First-principles data

[hybrid DFT (HSE06)] P occupying a lattice site of Si with additional H near the interface between a film of SiO2 and its Si(001) substrate, at a depth of 2.7 Å in the Si from interface 1 (remark: one site in one model; its depth differs with its charge; this method missed its lab check): isotropic Si-29 hyperfine coupling of the atom with the most spin (charge state +1) = -395.4 MHz
[LAK with a full core hole on r²SCAN geometries] amorphous In-Ga-Zn-O (In:Ga:Zn = 10:1:1), O atom (neighbours In at 2.12 Å (which has 6 O), In at 2.15 Å (6 O), In at 2.15 Å (6 O), In at 2.49 Å (6 O)), defect-free, melt-quenched sample 6, broadened by 1 eV, energy scale aligned to the experimental peak of ZnO (remark: not checked against measurements; a learned potential made the glass): peak cross-section of the O K-edge absorption (1st of 2 peaks) = 0.80 Mb, peak cross-section of the O K-edge absorption (2nd of 2 peaks) = 0.79 Mb
[r²SCAN+rVV10//rev-vdW-DF2] CH3C(CH3)N* → CH3C(CH2)N* + H* on the Ni/Si-terminated NiSi(010) surface (lattice parameters b < a < c) (remark: not checked against measurements): reaction energy (each species adsorbed separately) = -0.32 eV
[RPBE at r²SCAN's lattice] zinc-blende GaAs [F-43m], Be on Ga's site next to Ga on As's site, charge -1, C3v symmetry, local vibrational mode: the highest of 2, 2-fold degenerate: harmonic wavenumber (64-site cell, one k-point) = 561 cm-1
[DFT (r2SCAN)] wurtzite ZnO with cerium substituted on 2.08% of cation sites and a compensating cation-vacancy concentration of 2.08% of cation sites, zero stress, one Zn46CeO48 special quasirandom structure (SQS), single-domain (remark: not checked against measurements): elastic constant C11 = 189 GPa, elastic constant C12 = 114 GPa, elastic constant C13 = 101 GPa, elastic constant C33 = 211 GPa, elastic constant C44 = 34 GPa
[binary-encounter-Bethe (BEB) theory on Hartree-Fock orbitals with an ωB97M-V threshold] gaseous Al(CH2Ph)Cl2, name: (benzyl)dichloroaluminium (remark: this method missed its lab check): peak total electron-impact ionization cross section = 23.2 Å²
[rev-vdW-DF2] the reaction CHCCH* → CHC* + CH* on Rh(100): C-C distance in the transition state (breaking bond) = 1.79 Å, magnitude of the transition state's imaginary frequency (rigid slab) = 479 cm-1, net Bader charge on the adsorbate in the transition state = -0.62 e, zero-point correction to the forward barrier = -0.07 eV
[LAK on r²SCAN geometries] a-GaZnO (Ga:Zn = 1:2), Zn atom (bonded to 4 O; 3.35 Å from the defect) at an O vacancy holding one H (charge -1; as H on metal; the missing O was bonded to 2 Ga and 1 Zn; nearest metals Zn at 1.8 Å, Ga at 1.9 Å, Ga at 2.1 Å, Zn at 2.7 Å and Ga at 3.4 Å) (remark: such values missed their lab check; a learned potential made the glass; metals trap two of the electrons, and in HSE06 such forms are almost never as stable as charge +1): quadrupole coupling C_Q of ⁶⁷Zn = -15.5 MHz
[PBEsol on HSE06 geometries] beta-Ga2O3 [C2/m], Li on Ga's site next to a vacancy of O, charge +1, spin 1/2, on the Ga site with 4 O at a mean 1.84 Å and the O site with 3 Ga at a mean 1.91 Å, about C1 symmetry: net spin on all the Ga atoms = -0.02 electrons, net spin on all the Li atoms = 0.00 electrons, net spin on all the O atoms = 1.02 electrons
[DD-r²SCAN] B4 zinc oxide, Sn-for-Zn substitution, net magnetization 0 μB (q = +2), 1 μB (q = +1): transition level above valence band (+2/+1) = 2.85 eV, transition level below conduction band (+2/+1) = 0.50 eV
[r²SCAN on r²SCAN+rVV10 geometries] TMS-silylated amorphous SiO2 with 2.1 O-SiMe3 and 2.1 OH per nm², C atom (in C5H8O2; bonded to H and 2 C) of reacted acetylacetone (enol) (turned into C6H11O2 (with CH3 from the slab, on Si)), adsorbed at an areal density of 0.69/nm² (remark: one small patch, and a learned potential made the glass; the surface is metastable, as it has a lower form; other products may be lower): Bader charge of C (ground state) = -0.08 e, Bader charge of C (with the core hole, counting its charge) = -1.23 e, adsorbate's gain of Bader electrons with the core hole (which overstates the charge transfer) = 0.19
[HSE06-D3(BJ)//r²SCAN+rVV10] H-covered Ge(111) with one adatom bound to each topmost Ge, etch step (*Ge)SiH3 + H2O(g) → *GeH + SiH3(OH)(g) (H2O breaking the last Si-Ge back bond), 1.25 nm² slab model (remark: r2SCAN+rVV10 missed its lab check on barriers): activation barrier (from the adsorbed state) = 1.26 eV, transition-state energy (relative to the separated reactants) = 1.15 eV, reverse barrier (from the adsorbed products) = 1.58 eV, overall barrier (largest rise from any state to a later one, desorption included) = 1.26 eV
[ωB97M-V/SMD//B3LYP-D4] second reaction intermediate for cleavage of the Si–N bond in Si(NH2)F2-N(SiH3)2 (silicon nitride cluster model) by H2F3⁻ in aqueous solution, 3 further explicit waters, etchant at 1 mol/L, associative path; at this point: adduct: Si-N Wiberg bond order (bond to the leaving group) = 0.77, intrinsic atomic orbital charge on the central Si = 1.95 e, intrinsic atomic orbital charge on the leaving N = -1.32 e
[HSE06 at r²SCAN's lattice] 4H-silicon carbide, complex of a Sc-for-Si substitution and a P-for-Si substitution, 4H polytype, charge +1, C1 symmetry, local vibrational mode: the only one, mostly of atoms other than the defect's P, in a phonon gap (remark: its lab check passed, but had no case like this): harmonic wavenumber = 679 cm-1
[PBEsol on HSE06 geometries] alpha-aluminum oxide [No. 167], complex of a Zr-for-Al substitution and a Ga-for-Al substitution, charge 0, spin 1/2, about C1 symmetry, nucleus: Ga with 6 O at 1.89 to 2.08 Å, part of the defect, 2.85 Å from the atom with the most spin (remark: this charge is never the stable one): quadrupole coupling eQVzz/h of ⁶⁹Ga = 12.4 MHz, net spin on the atom (in its Voronoi cell) = 0.003 electrons
[RPBE ΔSCF on r²SCAN+rVV10 geometries] clean Co(0001) surface, surface Co atom (bonded to H and 9 Co, and to O of the adsorbate; 0.1 Å above the adsorbate-free surface's top heavy atom) beside the adsorbed product of the step OMe* → H2C=O* + H* (earlier: OMe is adsorbed alone), adsorbed at an areal density of 1.19/nm² (remark: its calibration, in a metal, may not carry over; the product may have lower forms; about the mean of a spin-split line): core-level Co 2p3/2 binding energy (from the Fermi level, calibrated to one measured line) = 778.14 eV